| formula | symmetry | method | remark | result |
|---|---|---|---|---|
| ordered Cs0.5K1.5ZnSe2 | Cm | PET-MAD-S 1.6 (machine-learned potential) | - | bulk modulus 22 GPa |
| Nb4Hf2CN5 | P3m1 | r2SCAN+rVV10 | doubtful: it includes the strain energy of another functional's geometry | energy of formation -1.4 eV per atom |
| ordered ZrS1.75Te0.25 | R3m | BLYP | - | mean electron mass 0.31 electron masses |
| InGaAu2Ba | F222 | r2SCAN | - | lattice constant c 11.64 Å; density 9.568 g/cm³; mean distance to the nearest neighbour 2.905 Å; mean distance from Ga to its 4 nearest neighbours 2.743 Å |